Task: estimate the hybrid DFT (HSE06) result for orthorhombic HfRuGe (hafnium ruthenium germanide) [Pnma, orthorhombic] (remark: doubtful: it includes the strain energy of another functional's geometry).
Answer: structural energy difference relative to the P6̄2m form 23.91 meV/atom

Task: estimate the DFT-PBEsol result for trigonal Cu₂GeO₄Sr [P3₂21, trigonal].
Answer: cell volume per atom 12.7 Å3/atom